{"compound": "amorphous InGaZnO4 containing an H_i defect", "system": "charge state +1, H forms a hydroxyl on an O with two Zn neighbours (2.02, 2.08 Å) and one In (2.39 Å), nearest other O 1.89 Å from H", "method": "DFT (r2SCAN)", "remark": "a learned potential made the glass; this method's wavenumbers just missed their lab check", "harmonic ν(O-H) [cm^-1]": 3464, "length of the O–H bond [Å]": 0.979, "Bader atomic charge of H [e]": 0.59}